First-principles data

Compound & Symmetry & Case & Functional & Remark & Result \\
\hline
trigonal PtNiCuAl$_3$ & P3m1 & +1.2% [1$\bar{1}$00] uniaxial strain & PBEsol & - & electron-phonon coupling constant λ 0.338; electrons' mean free path at 300 K 15.09 nm \\
monoclinic WVN & C2/m & - & r2SCAN & - & electron-phonon coupling constant λ 0.580; electrons' mean free path at 300 K 2.992 nm \\
orthorhombic HfV$_2$WN$_4$ & Pmm2 & - & PBEsol & doubtful & electron-phonon coupling constant λ 0.229; electrons' mean free path at 300 K 5.673 nm \\
tetragonal Nb$_2$CuSn & P4/mmm & - & PBEsol & doubtful & electron-phonon coupling constant λ 0.396 \\
Cu3Ni & Pmm2 & - & r2SCAN & - & electron-phonon coupling constant λ 0.119; electrons' mean free path at 300 K 24.00 nm \\
monoclinic CoCuAl$_5$ & Cm & - & r2SCAN & - & electron-phonon coupling constant λ 0.408; electrons' mean free path at 300 K 7.655 nm \\
orthorhombic CaRhNi & Imma & - & r2SCAN & - & electron-phonon coupling constant λ 0.248; electrons' mean free path at 300 K 7.950 nm \\
orthorhombic NiP$_2$ & Pnnm & - & r2SCAN & - & electron-phonon coupling constant λ 0.118; electrons' mean free path at 300 K 26.82 nm \\
orthorhombic Zr$_3$Mo & Cmmm & lattice fixed to that of Ta$_3$Mo & r2SCAN & - & electron-phonon coupling constant λ 1.041; electrons' mean free path at 300 K 2.465 nm \\
orthorhombic NbW$_2$MoSi$_8$ & Cmmm & - & r2SCAN & - & electron-phonon coupling constant λ 0.230; electrons' mean free path at 300 K 10.81 nm \\
orthorhombic Pd$_4$Si & Cmmm & - & r2SCAN & - & electron-phonon coupling constant λ 0.178; electrons' mean free path at 300 K 17.74 nm \\
orthorhombic Ti$_3$Ru$_4$Ta & Pmmm & - & r2SCAN & - & electron-phonon coupling constant λ 0.247; electrons' mean free path at 300 K 20.02 nm \\
orthorhombic La$_2$PdCuAl$_4$ & Amm2 & - & r2SCAN & - & electron-phonon coupling constant λ 0.282; electrons' mean free path at 300 K 7.586 nm \\
cubic SrLaAgCu & F$\bar{4}$3m & lattice fixed to that of CaLaAgCu & PBEsol & - & electron-phonon coupling constant λ 0.409; electrons' mean free path at 300 K 5.456 nm \\
cubic MgRh$_2$In & Fm$\bar{3}$m & - & PBEsol & - & electron-phonon coupling constant λ 0.090; electrons' mean free path at 300 K 33.81 nm \\
orthorhombic LaPdIn$_2$Si & Imm2 & - & r2SCAN & - & electron-phonon coupling constant λ 0.362; electrons' mean free path at 300 K 9.050 nm \\